Y-Pt-Pd-Ga compound Y2Pt3PdGa4 (P-4m2, no. 115), neutral yttrium-site vacancy (V_{Y}), cell size N_atoms = 30
functional: hybrid DFT (HSE06)
DOS within ~0.4 eV of EF: 0.463 states/eV per atom

LaCrSe3 (Pnma), (010) surface, 7.9 Å film
functional: DFT (r2SCAN)
remark: doubtful: it includes the strain energy of another functional's geometry
surface energy: 0.8 J/m^2

orthorhombic BeN2Si (Pna2_1, no. 33), copper-for-silicon substitution (Cu_{Si}), sublattice concentration 1/8
functional: DFT-PBEsol
ΔE_sub: 7.7 eV

Pu-Pd-In compound Pu2Pd2In (P4/mbm, no. 127), (101) surface plane, 6.9-Å-thick slab
functional: DFT-PBEsol
remark: not the ground state
magnetic moment per atom: 2.3 μB per atom

stannite CdCu2Se4Sn, lead-for-copper substitution (Pb_{Cu}), sublattice concentration 1/8
functional: hybrid DFT (HSE06)
remark: doubtful: it includes the strain energy of another functional's geometry
ΔE_sub: 1.5 eV

Yb-Ir compound YbIr, (110)-oriented film, approximately 12 Å thick, with Co on the outermost Ir sites
functional: HSE12
magnetic moment per atom: 0.5 μB per atom

tetragonal rutile O2Sn(101) surface, 13.3-Å-thick slab
functional: r2SCAN+SOC
VBM depth below vacuum: 7.5 eV
measured: O2Sn (P42/mnm): ionisation energy 7.9 eV (valence band maximum relative to vacuum)

LaCo2P2 (lanthanum cobalt phosphide) (P4/nmm, no. 129), (100) surface plane, 6.0-Å-thick slab
functional: DFT-PBEsol
electron work function: 3.7 eV

Pb6S2Se3Te (P-1, no. 2), neutral sulfur-site vacancy (V_{S}), vs. pure elements, 36 atoms/cell
functional: SevenNet-l3i5 (machine-learned potential)
energy of formation: 1.7 eV

Sr3Pd6Bi2Sb (strontium palladium bismuth antimonide) (P-3m1, no. 164), neutral antimony antisite on the bismuth site (Sb_{Bi}), vs. pure elements, 36 atoms/cell
functional: DFT (r2SCAN)
energy of formation: -0.3 eV

Ti-Ni compound TiNi5 (Cmmm, no. 65), (010) surface plane, 10.5-Å-thick slab
functional: DFT (LDA)
electron work function: 4.5 eV

SrPt2InSb (P21/m)
functional: PET-MAD-S 1.6 (machine-learned potential)
volume per atom: 23 Å3/atom

Pd-Cu-Sn compound PdCuSn (I4/mmm, no. 139), (001) surface plane, 6.8-Å-thick slab
functional: optB86b-vdW
remark: doubtful: it includes the strain energy of another functional's geometry
surface energy: 0.9 J/m^2

BaPbF6 (barium lead fluoride) (R-3m, no. 166), oxygen-for-fluorine substitution (O_{F}), O doping level: 8.33%
functional: SCAN
net spin magnetic moment per cell: 1 Bohr magnetons
largest single-site spin moment (m_max): 0.790 Bohr magnetons

L12 FePd3 (Pm-3m), Cd substituting for Fe, 1 in 8
functional: DFT-PBEsol
DOS within ~0.4 eV of EF: 0.947 states/eV per atom
spin polarisation in the vicinity of the Fermi level: -40.34 %
net spin magnetic moment per cell: 29.31 Bohr magnetons
largest single-site spin moment (m_max): 3.302 Bohr magnetons

ordered Na0.5Li0.5BaH3 (P4/mmm, no. 123), calcium-for-sodium substitution (Ca_{Na}), sublattice concentration 1/4
functional: DD-RSH-CAM
calculated energy separation between the highest filled and lowest empty states: 0.000 eV

Hf4SnGe (P4/mcc), (101) surface, 6.3 Å film
functional: DFT (r2SCAN)
surface energy: 1.8 J/m^2

Ti-In-Bi compound Ti6InBi (Pm-3, no. 200), neutral titanium antisite on the indium site (Ti_{In}), cell size N_atoms = 32
functional: DFT (r2SCAN)
mean radial displacement of the defect's first coordination shell (positive outward): -0.106 Å
maximum displacement of a host atom from its unrelaxed position: 0.122 Å

ordered In0.25Al0.75P0.75Sb0.25(11-20) surface (R3m, no. 160), 4.1-Å-thick slab
functional: optPBE-vdW
remark: doubtful: it includes the strain energy of another functional's geometry
surface energy: 0.6 J/m^2

Mg2CdS3 (magnesium cadmium sulfide) (Fdd2, no. 43), (010) surface plane, 12.1-Å-thick slab
functional: PET-OMAD-S (machine-learned potential)
surface energy: 0.5 J/m^2

Ag5InF8 (silver indium fluoride) (I-4, no. 82), neutral silver-site vacancy (V_{Ag}) (11-fold site), cell size N_atoms = 28
functional: DFT-PBEsol
net spin magnetic moment per cell: 1 Bohr magnetons
largest single-site spin moment (m_max): 0.376 Bohr magnetons

Se (Pm-3m)
functional: hybrid DFT (HSE06)
calculated bandgap: 0.0 eV
measured: Se (gray, helical chains, P3121): band gap 1.84 eV

ordered PbSe0.5Te0.5(110) surface (P2/m, no. 10), 11.5-Å-thick slab
functional: hybrid DFT (HSE06)
surface energy: 0.3 J/m^2

S3SeTaW (P1, no. 1)
functional: r2SCAN+D3(BJ)
DOS within ~0.4 eV of EF: 0.413 states/eV per atom

C2Cr4GeP (P-6m2, no. 187), sulfur-for-phosphorus substitution (S_{P}), sublattice concentration 1/4
functional: PBEsol+DMFT
largest paramagnetic-state d-shell local moment at long times: 1.009 Bohr magnetons
maximum equal-time d-shell moment: 2.168 Bohr magnetons

MoIr4Cu3Al4 (C2), (100) surface, 12.2 Å film
functional: vdW-DF
remark: doubtful: it includes the strain energy of another functional's geometry
surface energy: 2.0 J/m^2

Ir-Cu-Al compound IrCuAl2 (Fm-3m, no. 225), neutral aluminum-site vacancy (V_{Al}), vs. pure elements, 32 atoms/cell
functional: DFT (r2SCAN)
remark: doubtful
energy of formation: 1.8 eV

Co2Al5 (P63/mmc), Mo substituting for Al (next to 6 Al and 6 Co), 1 in 20
functional: DFT-PBEsol
DOS within ~0.4 eV of EF: 0.382 states/eV per atom

Hf2CoN2 (I4/mmm), (001) surface, 17.4 Å film
functional: DFT (r2SCAN)
remark: doubtful: the cells may be in different spin or electronic states, so their differences needn't come from the stated change
electron work function: 2.7 eV

HfPtNiZn (I-4m2), neutral Ni-on-Pt antisite, 32-atom cell
functional: SG4
DOS within ~0.4 eV of EF: 0.502 states/eV per atom

CsNa2CuS2 (cesium sodium copper sulfide) (I4mm, no. 107)
functional: DFT (r2SCAN)
a-axis length: 4.953 Å
unit-cell edge length c: 13.54 Å

Ta-W-Mo compound TaW5Mo6 (Immm, no. 71), (001) surface plane, 13.4-Å-thick slab
functional: hybrid DFT (HSE06)
calculated bandgap: 0.0 eV